Simulation summary

Crystal  Symmetry  System  Theory  Remark  Surface energy σ [J m-2]
InAl2P3  Imm2  (010) surface, 11.9 Å film  PET-OMAD-S+D3(BJ) (machine-learned potential)  -  1.28
Cr2WSi6(001) slab  C222  12.8 Å thick film  PBEsol  doubtful  2.14